a Si dangling bond (backed by two Si and one O) with added S near the interface of SiO2 on Si0.75Ge0.25(001) strained to Si (0.8 Å into the Si0.75Ge0.25 from interface 2) was studied in TASK (remark: one site in one model; shallow levels aren't counted; a lower structure may be missing; the passivant also bonds to other atoms), where its stable charge state at the VBM of Si0.75Ge0.25 equals 1 e and its stable defect charge state at EF = EC of Si0.75Ge0.25 equals -1 e.